Calculated properties

| Compound | Symmetry | Case | Functional | Formation energy [eV per atom] | measured |
|---|---|---|---|---|---|
| Mg₂RuPdIn₂ | P4₂/nnm | - | DFT (r2SCAN) | -0.37 | - |
| PbSi₂O₆ | C2/c | - | r2SCAN+rVV10 | -2.31 | - |
| γ-MnSe | - | - | DFT (r2SCAN) | -0.94 | MnSe (Fm-3m): formation enthalpy = -154.81 kJ/mol |
| ErOI | P4/nmm | - | r2SCAN+rVV10 | -3.09 | - |
| K₄ZnGa₁₂P₁₀ | I4̄3m | - | DFT (r2SCAN) | -0.48 | - |
| GeOS | I2₁2₁2₁ | - | DFT (r2SCAN) | -0.99 | - |
| SrNiCo2O6 | Cmcm | - | r2SCAN+U | -1.58 | - |
| LiSr₄CeCd₄As₇ | R3m | NSP calculation | DFT (r2SCAN) | -1.02 | - |